Calculated properties

According to r2SCAN+rVV10, the etch step *HfCl2 + HCl(g) → *HfCl2-Cl + H (on 1 O) (HCl splitting its H-Cl bond) on chlorinated (-111) surface of monoclinic HfO2, with 2.3 terminal and 6.9 bridging Cl per nm² (at a site where one Hf atom starts bonded to O at 1.98, O at 2.03, O at 2.06, O at 2.17, O at 2.31, Cl at 2.42, Cl at 2.73 Å, 1.31 nm² cell) (remark: includes the strain of a crowded layer) has a Bader charge of the reacting O at the TS of -1.34 e, a Bader charge of the reacting Hf at the TS of 2.65 e, a Bader charge of the reacting Cl at the TS of -0.55 e and a Bader charge of the reacting H at the TS of 0.49 e.
According to LAK on r2SCAN geometries, an O atom (bonded to 3 In and 1 Zn; 2.82 Å from the defect) at an O vacancy holding one H (charge +1; as H on metal; the missing O was bonded to 3 In and 1 Zn; nearest metals Zn at 1.9 Å, In at 2.2 Å, In at 2.6 Å, In at 2.7 Å and Zn at 2.7 Å) in amorphous In-Zn-O with In:Zn = 1:1 (remark: such values missed their lab check; a learned potential made the glass; the sign means little, as η is near 1) has a NQCC C_Q for ¹⁷O of -3.21 MHz.
At the r2SCAN with half a core hole level, an O atom (neighbours Ga at 1.87 Å (which has 5 O), In at 2.05 Å (5 O), In at 2.14 Å (6 O); 1.94 Å from the defect) at an O vacancy (charge +2; the missing O was bonded to 3 In; nearest metals In at 2.3 Å, In at 2.5 Å, In at 2.7 Å, In at 3.2 Å and Ga at 3.5 Å) in melt-quenched amorphous InGaZnO4 (quench rate 270 K/ps) (spectrum broadened by 1 eV, photon energies calibrated using the experimental ZnO peak) (remark: such values missed their lab check; a learned potential made the glass) shows an O K-edge onset energy (σ = 0.25 Mb) of 531.25 eV, an O K-edge XAS centroid (528–548 eV) of 539.05 eV, a photon energy of the 1st of 3 absorption maxima at the oxygen K edge of 533.7 eV, a hν at the 2nd of 3 O K-edge absorption maxima of 540.5 eV and an O K-edge XANES peak position (peak 3 of 3) of 546.0 eV.
At the transition-state theory on r2SCAN+rVV10 level, MoO2Cl2 adsorbed on a full inhibitor layer of HCOOH (bound by HCOOH + OH* → CHO2* + H2O; 4.1 per nm²) on amorphous SiO2 film surface with an areal OH density of 4.1/nm² (1.45 nm² supercell) (remark: not checked against measurements; one patch of a glass that a learned potential made; the slab has a lower form; with estimated vibrations) shows an Arrhenius activation energy of molecular desorption at 400 °C of 0.81 eV, a log10 of the prefactor of molecular desorption in s⁻¹ at 400 °C of 16.4, a lg(k_des/s⁻¹), molecular desorption, T = 250 °C of 8.5, a lg(k_des/s⁻¹), molecular desorption, T = 400 °C of 10.3 and a lg(k_des/s⁻¹), molecular desorption, T = 550 °C of 11.4.
According to PBE0-D3(BJ), the gas-phase reaction GaPh3 → GaPh2 + Ph (remark: not checked against measurements) has a bond dissociation energy at 298 K (as an enthalpy) of 358.1 kJ/mol and a ΔrS(298 K, 1 bar) of 207 J/(mol K).
According to HSE06 on r2SCAN geometries, a Zn atom (neighbours O at 1.89, 1.99, 2.06 and 2.09 Å; nearest metal In at 2.99 Å; 3.25 Å from the defect) at an O vacancy holding two H (charge +1; as two H on metals; the missing O was bonded to 2 In and 2 Zn; nearest metals Zn at 1.8 Å, Zn at 2.4 Å, In at 2.5 Å, In at 2.6 Å and Zn at 2.7 Å) in amorphous In-Zn oxide (In:Zn = 1:3) (remark: a learned potential made the glass; the structure isn't a minimum in HSE06; this form is never the stable one in HSE06) has a s-orbital spin population in the atom's PAW sphere of -0.001 electrons, a p-orbital spin population in the atom's PAW sphere of -0.002 electrons and a l = 2 spin population in the atom's PAW augmentation sphere of 0.002 electrons.
At the RPBE//rev-vdW-DF2 level, CH-covered Mo(111) (surface cell area 1.2 nm²) (remark: the surface itself rearranges; at best metastable in rev-vdW-DF2) shows an average formation energy per adsorbate at a coverage of 10.0 nm⁻², relative to gas-phase CH4 and H2 of 1.27 eV, an average formation energy per adsorbate at a coverage of 10.8 nm⁻², relative to gas-phase CH4 and H2 of 1.38 eV and an average formation energy per adsorbate at a coverage of 11.6 nm⁻², relative to gas-phase CH4 and H2 of 1.42 eV.
According to LDA, zinc-blende Al0.67Sc0.33N co-doped with 4.17% Be on the cation sublattice and 4.17% O on the anion sublattice (zero external stress, random alloy modelled by one Al30Sc16Be2N46O2 SQS) (remark: not checked against measurements) has a relative energy (wurtzite phase = 0) of 106.1 meV per formula unit.
At the r2SCAN+rVV10 level, an O interstitial (O_i) in 2H-tungsten disulphide (P6_3/mmc, hexagonal) shows a d_NN(O–S) at q = 0 of 1.48 Å.
According to r2SCAN, ruthenium aluminide (RuAl) (Pm-3m, cubic) (under (110)[1-11] shear, all other stress components relaxed) has a τ_true(γ = 1.4%) of 1.44 GPa, a τ_true(γ = 3.5%) of 3.59 GPa, a τ_true(γ = 7%) of 7.17 GPa, a τ_true(γ = 10.5%) of 10.6 GPa, a τ_true(γ = 14%) of 13.7 GPa and a τ_true(γ = 17.5%) of 16.3 GPa.
At the r2SCAN-D4//ωB97X-D3(BJ) level, the gas-phase dissociation Cu(OH)(Me-amd) → Cu(OH) + Me-amd (Me-amd: N,N'-dimethylacetamidinato) (remark: not checked against measurements) shows an energy required to break the bond at T = 0 K of 2.96 eV.
According to HSE06 on r2SCAN geometries, an In atom (bonded to 5 O; to 6 O without the defect; 2.88 Å from the defect) at an O vacancy holding one H (charge +1; as H on metal; the missing O was bonded to 4 In; nearest metals In at 1.9 Å, In at 2.2 Å, In at 2.5 Å, Zn at 2.9 Å and In at 2.9 Å) in amorphous In-Zn-O with In:Zn = 1:2 (remark: such values missed their lab check, which had only other elements; a learned potential made the glass) has a ¹¹⁵In quadrupole coupling C_Q (eQV_zz/h) of 243 MHz.
According to r2SCAN, C on Si's site in B20 CoSi (P213) (remark: not checked against measurements) has a minimum principal component of the elastic dipole tensor (positive = expansive) of -9.0 eV, a middle principal value of the elastic dipole tensor P_ij (positive = expands the crystal) of 0.0 eV and a largest principal value of the elastic dipole tensor (positive for lattice expansion) of 0.0 eV.
According to r2SCAN+rVV10//rev-vdW-DF2, CH3CHCH2* → CH3CHCH* + H* on Ni(111) (remark: not checked against measurements) has a Δ_rE for separately adsorbed species of -0.01 eV.
At the ωB97X-D3(BJ) level, gaseous AlH2(NEtMe)⁺ (doublet, cation of: (ethylmethylamido)dihydridoaluminium) shows a central atom–ligand distance d(Al–H) of 1.562 Å, a distance between the aluminum and nitrogen atoms of 1.934 Å, a H–Al–H angle of 137 ° and a ∠H–Al–N of 111 °.
According to TASK on r2SCAN geometries, 4H-SiC (P63mc) with Ga on 2.78% of the Si sites (1.3×10²¹ cm⁻³) (periodic array of neutral dopants, site beside 4 C (hexagonal), at the undoped r2SCAN lattice, site symmetry 3m, no spin-orbit coupling) (remark: not checked against measurements; another form is close in energy, and other methods may prefer it) has a Fermi level depth below the valence band maximum (undoped host, rigid-band approximation, same hole concentration) of 0.204 eV and a rigid-band density of states at the Fermi level of the undoped host at the same hole concentration of 9.8e+21 per eV per cm³.
At the transition-state theory on rev-vdW-DF2//r2SCAN+rVV10 level, the etch step *PtO + *O → PtO2(g) (the Pt is an adatom, and takes O from the terrace) on Pt(111) with 3.7 O/nm² on the terrace (1.07 nm² surface cell) (remark: not checked against measurements; its electronic state is in doubt; the path was followed in a higher electronic state; the products lie above the transition state) shows a log10 of the rate constant for crossing the barrier (in s⁻¹) at 25 °C of 2.9, a log10 of the rate constant for crossing the barrier (in s⁻¹) at 250 °C of 7.3 and a log10 of the rate constant for crossing the barrier (in s⁻¹) at 600 °C of 9.7.
At the LAK on r2SCAN geometries level, a Ga atom (neighbours O at 1.83, 1.85 and 1.93 Å; nearest metal Ga at 2.89 Å; 1.81 Å from the defect) with the most spin in its sphere at an O vacancy holding one H (charge 0; as H on metal; the missing O was bonded to 1 In and 2 Ga; nearest metals Ga at 1.8 Å, Ga at 1.9 Å, In at 2.2 Å, Ga at 3.5 Å and Ga at 3.8 Å) in amorphous In-Ga-Zn oxide (In:Ga:Zn = 2:3:1) (remark: not checked against measurements; a learned potential made the glass; the isotropic part lacks core polarization; this form is never the stable one in HSE06) shows a ⁶⁹Ga Fermi-contact hyperfine constant of 1499 MHz, a ⁶⁹Ga principal hyperfine coupling (smallest in magnitude) of 1434 MHz, an intermediate-magnitude ⁶⁹Ga A-tensor principal component of 1436 MHz and a ⁶⁹Ga hyperfine principal value (largest in magnitude) of 1625 MHz.
At the transition-state theory on HSE06-D3(BJ)//r2SCAN+rVV10 with a CCSD(T) cluster correction level, the reaction H(g) + Cl* → HCl(g) (abstraction by a radical) at a surface Si atom on Cl-covered Si(001)-2×1, with one C atom just under the site (2.36 nm² surface cell) (remark: r2SCAN+rVV10 missed its lab check on barriers) shows a log10 of the rate in s⁻¹ per unoccupied site for gas-phase reactant at 1 Torr crossing the barrier at 400 °C of 1.6, a log10 of the rate in s⁻¹ per unoccupied site for gas-phase reactant at 1 Torr crossing the barrier at 600 °C of 2.6, a log10 of the rate in s⁻¹ per unoccupied site for gas-phase reactant at 1 Torr crossing the barrier at 800 °C of 3.2 and a log10 of the rate in s⁻¹ per unoccupied site for gas-phase reactant at 1 Torr crossing the barrier at 1000 °C of 3.6.
At the B2GP-PLYP-D3(BJ)//ωB97X-D3(BJ) level, the gas-phase ion-pair formation e⁻ + AlMe2(nPr) → AlMe(nPr)⁺ + CH3⁻ + e⁻ (remark: not checked against measurements) shows a minimum energy thermochemically required for the reaction at 0 K of 9.40 eV.
According to transition-state theory on optB88-vdW//r2SCAN+rVV10, the reaction O-H* + MoCl5 → O-MoCl4* + HCl at a full inhibitor layer of benzenethiol (bound by PhSH + OH* → C6H5S* + H2O; 2.7 per nm²), less one molecule per cell, on amorphous Al2O3 film surface with an areal OH density of 7.2/nm² (1.11 nm² supercell, gas pressure 10 Pa) (remark: not checked against measurements; one patch of a glass that a learned potential made; the slab has a lower form; with estimated vibrations) has a log10 k_fwd (k_fwd in s⁻¹, adsorbed reactant) at 400 °C of 2.2.
At the ωB97M-V//PBE0-D3(BJ) in PySCF level, the gas-phase reaction WCl → W + Cl (remark: a ground state's spin is unsure) shows a bond dissociation energy at 298 K (as an enthalpy) of 403.3 kJ/mol.
According to LC-ωPBE-D3(BJ)/SMD//B3LYP-D4 with no outer waters, the reaction [Hf(OH)4(H2O)2] + CH2O2 ⇌ [Hf(CHO2)(OH)3(H2O)2] + H2O in aqueous solution (ligand, in any protonation state: formate) (remark: not checked against measurements, and ωB97M-V/SMD's mean absolute error on binding constants is 8.1 log units) has a log10 equilibrium constant (25 °C) of 6.5.
According to LDA, perovskite-type BaSnO3 ((001) epitaxial film at a biaxial misfit strain of -2%, I4/mcm phase, pseudocubic axes chosen so that a ≤ b) (remark: not checked against measurements) has a unit-cell edge length a of 4.003 Å, a lattice parameter b of 4.003 Å, a c lattice parameter of 4.155 Å, a volume per formula unit of 66.60 Å³ and a ⟨B–X–B⟩ angle (B = octahedral cation, X = bridging anion) of 171.8 °.
According to LAK + Boltzmann transport with a constant mean free path, CsAgCl3 (I4/mmm, tetragonal) (r2SCAN lattice parameters and atomic positions) (remark: not checked against measurements; without dispersion, so weakly bound layers or chains may lie too far apart) has a transverse ordinary magnetoresistance Δρ/ρ_0 (three-axis mean, B × mean free path = 100 T·nm) of 1.5 %, a transverse ordinary magnetoresistance Δρ/ρ_0 (three-axis mean, B × mean free path = 1000 T·nm) of 53 %, a three-axis-averaged longitudinal orbital magnetoresistance at Bλ = 100 T·nm of 0.34 % and a three-axis-averaged longitudinal orbital magnetoresistance at Bλ = 1000 T·nm of 6.5 %.
At the PW6B95-D3(BJ) on a saddle from the learned potential OrbMol-v2 level, WO2Cl2 + SiF2 → WO2(SiClF2)Cl (insertion, gas phase) (remark: not checked against measurements; DFT didn't confirm this saddle) shows an electronic energy of the singlet transition state relative to the separated reactants of -11.4 kJ/mol.
According to CCSD(T)//ωB97X-D3(BJ), the reaction TiHF3(g) + e⁻ → TiF3⁺(g) + H⁻(g) + e⁻ (remark: not checked against measurements) has a minimum energy thermochemically required for the reaction at 0 K of 11.09 eV.
At the harmonic transition-state theory on r2SCAN+rVV10//rev-vdW-DF2 level, bond scission in adsorbed SiClI3 yielding SiClI2* + I* on the Si/Ti-terminated (131) plane of the C54 polymorph of TiSi2 (Miller indices for a < b < c) (remark: the same calculation in rev-vdW-DF2 missed its lab check on barriers; it probably has a faster way to split; no saddle, as the path falls straight to the products; a reactant or product has no intact minimum) shows a log10 of the reverse reaction rate per site in s⁻¹ at unit coverages and 300 °C of 0.8.
At the scalar-relativistic PBE0 level, an isolated neutral Xe–Ir atom pair (lowest potential curve found, separated-atom asymptote set to zero) (remark: not checked against measurements; lacks spin-orbit coupling, which matters here) shows an interaction potential at an internuclear distance of 2 Å of 3.290 eV, an interaction potential at an internuclear distance of 2.2 Å of 0.880 eV, an interaction potential at an internuclear distance of 2.4 Å of 0.232 eV, an interaction potential at an internuclear distance of 2.6 Å of 0.131 eV and an interaction potential at an internuclear distance of 2.8 Å of -0.057 eV.
According to ωB97M-V/C-PCM//B3LYP-D4, the aqueous oxidation of the Si-Si bond of SiH2(OH)-SiH2BH3⁻ (a cluster model of boron-doped silicon) by peracetic acid (multistep oxidation in 1 M etchant with 3 extra explicit solvent waters) (remark: this method missed its lab check) has a reactant-complex free energy at 25 °C, referenced to the free reactants of 21.4 kJ/mol, a ΔG‡(TS1) vs. separated reactants (Si–O formation, 25 °C) of 97.8 kJ/mol, a Gibbs free energy of the intermediate (adduct) relative to the separated reactants at 25 °C of 43.6 kJ/mol, a Gibbs energy of the second transition state relative to the separated reactants (2 Si-O bonds form, Si-Si breaks and O-O breaks, 25 °C) of 99.2 kJ/mol and a free energy of the product complex with respect to the isolated reactants at 25 °C of -521.4 kJ/mol.
According to one-shot HSE06 on r2SCAN+rVV10 orbitals and geometries, a freestanding (0001)-oriented film of wurtzite GaN (P63mc, 4 cation layers thick) (3 each of F⁻ and H⁺ adsorbed on the positive and negative surfaces, respectively, per 2×2 cell of 35 Å²) (remark: not checked against measurements; sensitive to the arrangement of H; the k-mesh can miss a band edge) has an IP of the P+ surface of 8.17 eV, an IE of the P⁻ face of 4.97 eV, an EA (positive polar face) of 4.88 eV, an electron affinity (negative polarization face) of 1.67 eV and a calculated energy band gap (counting any surface states) of 3.29 eV.
At the detailed balance with unit sticking on rev-vdW-DF2 level, Ru(tmm)(CO)3 adsorbed on Ru/Si-terminated CsCl-type RuSi(110) (tmm: trimethylenemethane) (remark: this method missed its lab check on binding energies) shows a log10 k_des(200 °C) in s⁻¹ of 12.1, a log10 k_des(300 °C) in s⁻¹ of 12.8 and a log10 k_des(400 °C) in s⁻¹ of 13.3.